Simulation summary

- tetragonal KRh2As2 (I4/mmm, #139), (100) surface, 7.9-Å-thick slab: DFT-r2SCAN N(E) within ~0.2 eV of E_F 0.667 states/eV per atom
- trigonal Rh2CoAl (P3m1, #156): DFT-r2SCAN N(E) within ~0.2 eV of E_F 0.801 states/eV per atom, mean Fermi velocity ⟨v_F⟩ 3.341 10⁵ m/s, spin polarization P close to the Fermi level 7.37 %, largest atomic spin magnetic moment 1.515 μ_B